Calculated properties

SiCl$_3$I* dissociation to SiCl$_3$* + I* on the CoSi$_2$(110) surface exposing both Co and Si was studied in optB88-vdW//rev-vdW-DF2 (remark: not checked against measurements), where its surface reaction energy ΔE, each adsorbate in its own cell equals -1.16 eV. Within PBEsol on rescaled r2SCAN geometries, Cl bound to the Ni vacancy in dinickel silicide (space group Pnma, #62) (most stable of the nonequivalent Ni vacancy sites) (remark: not checked against measurements; the small cell strains the interstitial, raising its energy; includes the vacancy's move to another kind of site) is found to have a log₁₀(N$_{vac}$/N$_{host}$) for a trapped Cl fraction of 0.5 at T = 100 °C of -31.8, a log₁₀(N$_{vac}$/N$_{host}$) for a trapped Cl fraction of 0.5 at T = 400 °C of -18.0 and a log₁₀(N$_{vac}$/N$_{host}$) for a trapped Cl fraction of 0.5 at T = 800 °C of -11.6. Within r²SCAN, an O atom (of a hydroxyl; neighbours Ga at 2.00 Å (which has 5 O), Zn at 2.00 Å (4 O), Zn at 2.12 Å (4 O); H at 0.981 Å; 0.98 Å from the defect) at interstitial H (charge -1; as a hydroxyl; nearest metals Zn at 2.4 Å, Ga at 2.5 Å, Zn at 2.6 Å, Ga at 2.6 Å and In at 3.1 Å) in amorphous InGaZnO_x (In/Ga/Zn molar ratio 1/4/1) (remark: such values missed their lab check; a learned potential made the glass; metals trap two of the electrons, and in HSE06 such forms are almost never as stable as charge +1; includes a lasting rearrangement of the glass) is found to have an oxygen-17 quadrupolar coupling C_Q of -4.45 MHz and a η (EFG) of 0.52. Within r²SCAN, the complex formed by carbon incorporated on the oxygen sublattice and zirconium incorporated on the gallium sublattice (C$_{\mathrm{O}}$–Zr$_{\mathrm{Ga}}$) in monoclinic gallium(III) oxide (charge -1, on the Ga site with 6 O at 1.94 to 2.08 Å and the O site with 4 Ga at 1.87 to 2.08 Å, atom: C with 3 Ga at 1.86 to 1.98 Å and 1 Zr at 2.10 Å, part of the defect) is found to have a net Bader charge on C in the ground state of -1.65 e. A surface Zr atom (bonded to 6 O, and to Cl of the adsorbate; 1.5 Å below the adsorbate-free surface's top heavy atom; one of 2 alike) beside intact adsorbed SiHCl3 on hydroxylated monoclinic ZrO$_2$($\bar{1}$11) surface (4.5 bridging OH/nm²) (0.75 nm⁻² coverage) was studied in HSE06 ΔSCF on r2SCAN+rVV10 geometries (remark: its lab check passed, but had no case like this; at best metastable, as a reacted form is lower; a bond of the surface opens; less sure for a transition metal in a compound), where its zirconium 3d5/2 core-electron binding energy shift (ΔCEBE) from the same level in the substrate equals 0.18 eV. Within transition-state theory on r2SCAN+rVV10 with PBEsol's prefactor, a single Ta adatom at a close-packed step of Nb(110) (remark: this method missed its lab check on barriers; the slab's magnetism may be an artefact) is found to have a single-path hop rate of a step-attached adatom along the step foot at 25 °C of 41000 s⁻¹, a single-path hop rate of a step-attached adatom along the step foot at 100 °C of 1.4e+06 s⁻¹, a single-path hop rate of a step-attached adatom along the step foot at 250 °C of 7.8e+07 s⁻¹ and a single-path hop rate of a step-attached adatom along the step foot at 400 °C of 7.2e+08 s⁻¹. the reaction AlH2I* → AlHI* + H* on Al-terminated NiAl(100) was studied in rev-vdW-DF2 (remark: this method missed its lab check), where its activation energy (E$_a$) relative to the adsorbed reactant state equals 0.41 eV and its E$_a$,app (from the gas-phase reactant) equals -2.45 eV. Within r²SCAN, zirconium (space group P6$_3$/mmc, #194) (under uniaxial tension along [2$\bar{1}$$\bar{1}$0], all other stress components relaxed) is found to have an effective elastic modulus of the slowest sound wave at tensile strain ε = 4.4% of 19.6 GPa. An O atom (bonded to 4 In; to 3 In without the defect; 2.72 Å from the defect) at an O vacancy (charge +2; the missing O was bonded to 4 In; nearest metals In at 2.3 Å, In at 2.5 Å, In at 2.5 Å, In at 2.7 Å and In at 3.7 Å) in amorphous In2O3 was studied in HSE06 on r2SCAN geometries (remark: such values missed their lab check; a learned potential made the glass), where its oxygen-17 quadrupolar coupling C_Q equals -2.44 MHz. An O atom (bonded to 1 In, 1 Ga and 1 Zn; 2.77 Å from the defect) at an O vacancy holding two H (charge 0; as two H on metals; the missing O was bonded to 1 In and 2 Ga; nearest metals Ga at 2.0 Å, In at 2.1 Å, Ga at 2.5 Å, In at 3.0 Å and Ga at 3.4 Å) in amorphous InGaZnO_x (In/Ga/Zn molar ratio 2/3/1) was studied in LAK on r2SCAN geometries (remark: such values missed their lab check; a learned potential made the glass), where its oxygen-17 quadrupolar coupling C_Q equals 2.92 MHz. a regular O atom (as a self-trapping site) near the interface of amorphous HfO2 on amorphous SiO2 (0.6 Å into the amorphous HfO2 from interface 2, at a site bonded to 1 Hf + 1 Si) was studied in HSE06 (remark: one site in one model), where its spin-only total magnetic moment of the supercell, charge state 0 equals 0.00 Bohr magnetons. interstitial F at the coincidence interface of Si-terminated CoSi2(111) with Ti(0001) (one solute atom per 0.86 nm², matched at 7:12 surface cells, rotated by 10.9°, Ti strained by -2.2% and -2.2%) was studied in RPBE (remark: not checked against measurements; an idealized interface, with no sites tried inside the Ti; the partner has distorted; it has slipped into the other material's first layer; the interface was relaxed in a higher electronic state), where its segregation energy from its most stable form, which pushes one Co off its site into an interstice, in bulk CoSi2 (negative if bound) (most stable site) equals -2.87 eV. Within r2SCAN+rVV10//rev-vdW-DF2, CH$_3$OH(ads) → CH$_2$OH(ads) + H(ads) on Ru(0001) at a F precoverage of 11.8 nm⁻² (periodic surface cell of 1.02 square nanometres) (remark: the same calculation in rev-vdW-DF2 missed its lab check on clean surfaces' barriers; the layer rearranges into a higher form than its reference, and a lower one may exist; the barrier may be too high, as the path starts above the reactants' lowest state) is found to have a reverse activation barrier from the separately adsorbed products of 0.17 eV. Within r2SCAN + one-dimensional multiphonon theory with HSE06 coupling, osmium incorporated on the titanium sublattice (Os$_{\mathrm{Ti}}$) in rutile titania (net magnetization 2 μB (q = +2), 3 μB (q = +1)) (remark: depends on the cell's size; the host also self-traps holes; from an extrapolated curve; depends on where the coupling is taken; such values missed their lab check badly, and real capture can be far faster) is found to have a σ$_p$(T = 300 K) for direct multiphonon capture of a hole at a defect of charge +1 of 2.4e-17 cm². Within optB88-vdW//rev-vdW-DF2, adsorbed C$_6$H$_6$ on the mixed Ru/Si-terminated (110) surface of CsCl-type RuSi with a precoverage of 14.4 Si atoms per nm² (periodic surface cell of 0.97 square nanometres) (remark: the same calculation in rev-vdW-DF2 missed its lab check on clean surfaces; it binds differently on the clean surface) is found to have an E$_{ads}$ − E$_{ads}$(clean surface), positive if weaker of 0.00 eV. Within PBE0-D3(BJ)/SMD//B3LYP-D4 with no outer waters, the aqueous conversion of [Ge(C6H5O)(OH)3(H2O)] (trigonal bipyramidal, singlet, ligand bound by 1 phenolic O) to [Ge(C6H5O)(OH)3] (tetrahedral, singlet, ligand bound by 1 phenolic O) (balanced by liquid water; ligand, in any protonation state: phenolate) (remark: not checked against measurements) is found to have a standard-state Gibbs free energy change (25 °C) of -21.1 kJ/mol. the aqueous cleavage of the Si-O bond of Si(OH)2-O in the ring Si(OH)2O(SiH2O)4 (a cluster model of SiO2) by F⁻ with NH4⁺ (3 further explicit waters, etchant at 1 mol/L, its parts already together, associative path) was studied in ωB97M-V/C-PCM//B3LYP-D4 (remark: this method missed its lab check; the change with temperature is unreliable), where its common logarithm of the transition-state theory (TST) rate per bond per second with 1 molar pre-associated etchant at 80 °C equals 2.8. An O atom (bonded to C and Al; accepting an H bond from N) of intact adsorbed AlMe2(OiPr) on NH-terminated TiN(111) (1 ML of NH on the sites of the next N layer) (1.08 nm⁻² coverage) was studied in r2SCAN on r2SCAN+rVV10 geometries (remark: an idealized termination; the hole is probably overscreened in this small cell), where its O Bader charge (core-hole state, incl. hole charge) equals -0.78 e and its adsorbate's uptake of Bader electrons in response to core ionisation (overstates the charge transfer) equals 0.23. Platinum incorporated on the zirconium sublattice (Pt$_{\mathrm{Zr}}$) in ordered PbZr$_{0.5}$Ti$_{0.5}$O$_3$ (space group R3m, #160) was studied in r2SCAN with HSE06 band edges (remark: a further charge may be stable), where its maximum stable charge state equals 3 e and its lowest value of q among the stable charge states equals -4 e. Within rev-vdW-DF2, HCOOH* on N(CH$_3$)$_2$-precovered Mo(110), 4.5 N(CH$_3$)$_2$ nm⁻² (periodic surface cell of 1.12 square nanometres) (remark: the layer rearranges into a higher form than its reference, and a lower one may exist) is found to have a d(O_ads–Mo_surf), shortest of 2.14 Å, a d(C_ads–Mo_surf), shortest of 2.17 Å, a maximum O-C bond length within the adsorbate of 1.47 Å, an intra-adsorbate C–H bond length of 1.10 Å and an intra-adsorbate O–H bond length of 0.98 Å. Silver incorporated on the germanium sublattice (Ag$_{\mathrm{Ge}}$) in rutile germania (space group P4$_2$/mnm, #136) (charge -1, spin 1, about D2h symmetry, nucleus: Ag with 6 O at 2.04 to 2.06 Å, part of the defect and with the most spin) was studied in r2SCAN on HSE06 geometries (remark: transition-metal guests' couplings missed their lab check; the orbital term is left out, and may be large), where its anisotropic ¹⁰⁷Ag hyperfine constant b (A$_∥$ = a + 2b) equals 2.68 MHz. Within HSE06, Re on Sn's site in rutile SnO2 (space group P42/mnm) (in its lowest form at each charge) (remark: not checked against measurements) is found to have a relaxation volume of the defect with charge +2, electron chemical potential at the VBM of -4.9 Å³ and a relaxation volume in charge state +2 with the Fermi level at the conduction band minimum of 12.7 Å³. The etch step (*Si)(*SiH)SiI2 + HI(g) → (*Si)SiI3 + *SiH2 (HI breaking the Si-Si chain bond; once the site has reacted with 1 HI) on (110)-oriented silicon in which every top surface atom carries one H atom (lateral cell size: 1.25 nm²) was studied in r2SCAN+rVV10, where its ΔZPE for reactant adsorption equals 0.02 eV. The band of the bend of CH bonded to two C and Rh (mixed with the C-C stretch of CH bonded to two C and Rh; the 4th highest in wavenumber of 6 such; one mode per cell) at the reacting site after the step RuCp2 → Ru(C5H5)* + C5H5* on pristine Rh(111) slab (slab model with a cell area of 1.0 nm²) was studied in rev-vdW-DF2 (remark: such values missed their lab check in r2SCAN+rVV10; the product may have lower forms), where its harmonic frequency equals 936 1/cm. A Ga atom (bonded to 3 C, and to N of the surface) of intact adsorbed GaEt3 on bare cubic TaN(100), distorted (coverage 0.65 per nm²) was studied in r2SCAN+rVV10 (remark: the thin slab distorts; the surface is metastable, as it has a lower form), where its shortest Ga–C bond length equals 1.98 Å, its longest Ga–C bond length equals 2.08 Å, its length of the Ga-N bond to the substrate equals 2.01 Å and its height z (z = 0 at the top heavy atom of the adsorbate-free surface) equals 2.1 Å. An O atom (bonded to 1 Ga and 3 Zn; 2.39 Å from the defect) at an O vacancy with one H 2.1 Å away (charge -1; as H on metal; the missing O was bonded to 1 Ga and 3 Zn; the metals nearest to the vacant site are Ga at 1.5 Å, Zn at 1.7 Å, Zn at 1.8 Å, Zn at 2.0 Å and Zn at 3.3 Å) in amorphous InGaZnO_x (In/Ga/Zn molar ratio 1/1/2) was studied in r²SCAN (remark: not checked against measurements; a learned potential made the glass; it may ionize in a larger cell; metals trap two of the electrons, and in HSE06 such forms are almost never as stable as charge +1; without the cell's charged background, about 0.2 eV higher per unit of positive charge; with the core hole its sign may differ), where its initial-state ΔBE(O 1s) vs. the O mean in the defect-free film equals -0.01 eV and its ΔE$_B$(O 1s, initial state) with respect to the same site in the defect-free cell equals 0.18 eV. A foreign Ru atom on the (111) crystal face of iridium (space group Fm$\bar{3}$m, #225) (unreconstructed stepped (332) surface, 12.5 Å wide terraces, close-packed B steps with triangular microfacets, one step-edge Ir replaced by Ru every 8.1 Å along the edge) was studied in PBEsol, where its vertical distance above the unrelaxed step edge equals -0.12 Å, its lateral offset from the unrelaxed step edge toward the lower terrace equals -0.16 Å and its nearest Ru–Ir separation equals 2.55 Å. An O atom (neighbours Ga at 1.87 Å (which has 4 O), In at 2.04 Å (5 O), In at 2.04 Å (4 O); 2.4 Å from the defect) at an O vacancy holding one H (charge +1; as H on metal; the missing O was bonded to 4 In; nearest metals In at 2.1 Å, In at 2.3 Å, In at 2.3 Å, In at 2.5 Å and In at 3.1 Å) in amorphous InGaZnO_x (In/Ga/Zn molar ratio 3/1/1) was studied in r²SCAN (remark: not checked against measurements; a learned potential made the glass; without the cell's charged background, about 0.2 eV higher per unit of positive charge; with the core hole its sign may differ), where its initial-state ΔBE(O 1s) vs. the O mean in the defect-free film equals 0.22 eV and its ΔE$_B$(O 1s, initial state) with respect to the same site in the defect-free cell equals 0.49 eV. the reaction 13/6 [AlCl3]2(g) + ZrI4(g) + 13/2 H2(g) → ZrAl3(s) + 4/3 AlI3(g) + 13 HCl(g) was studied in RPBE//rev-vdW-DF2 (remark: this method missed its lab check, putting depositions too far uphill), where its reaction energy (electronic) equals 14.08 eV, its thermodynamic driving force as ΔG of reaction at 200 °C, each gas at 1 bar equals 10.71 eV, its thermodynamic driving force as ΔG of reaction at 300 °C, each gas at 1 bar equals 10.02 eV and its thermodynamic driving force as ΔG of reaction at 400 °C, each gas at 1 bar equals 9.34 eV. Within HISS, the complex formed by sulfur incorporated on the oxygen sublattice and a hydrogen interstitial defect (S$_{\mathrm{O}}$–H$_{\mathrm{i}}$) in α-quartz silicon dioxide (space group P3$_2$21, #154) (total spin moment of 0 μB in the +1 charge state and 1 μB in the 0 charge state, with a metastable structure in the 0 charge state) (remark: a lower electronic state was found; one charge is never the lowest (negative U); such values missed their lab check) is found to have a photon energy of vertical emission on electron capture at charge +1, if radiative of 0.16 eV, a vertical photoionisation energy for electron release from charge state 0 of 7.28 eV, a photon energy of vertical emission on hole capture at charge 0, if radiative of 1.70 eV and a vertical photoionization energy for hole emission from charge state +1 of 8.82 eV. An O atom (bonded to 4 Al at 1.89 to 2.13 Å; 2.6 Å from the defect's centre; 1.9 Å into the amorphous Al2O3 from the interface) at an O vacancy (charge 0; 1.9 Å into the amorphous Al2O3 from the interface) in a stack of a-Al$_2$O$_3$ on a-InGa$_3$Zn$_2$O$_8$ was studied in PBEsol ΔSCF on HSE06 geometries (remark: atoms' shifts narrowly missed their lab check; one small model of the interface), where its O 1s core-level shift (CLS) referenced to the same atom in the defect-free cell equals 0.61 eV, its O 1s core-level shift in the initial-state approximation, with respect to the same atom in the absence of the defect equals 0.69 eV and its core-hole screening contribution to the O 1s shift with respect to the same atom in the absence of the defect equals -0.08 eV. The reaction N-H* + SiH3Me → N-SiH2Me* + H2 (first ligand exchange) on NH$_2$/NH-terminated β-Si$_3$N$_4$(0001) (6.0 and 6.0 nm⁻², respectively) (computational cell spanning 1.50 nm^2) was studied in HSE06-D3(BJ)//r2SCAN+rVV10 with a ωB97M-V cluster correction (remark: not checked against measurements), where its reactant E$_{ad}$ (negative for exothermic adsorption) equals -0.33 eV, its reaction energy from separated reactants to separated products equals -0.75 eV, its E(adsorbed products before desorption) − E(separated reactants) equals -0.78 eV and its energy of desorption of the volatile reaction product equals 0.03 eV.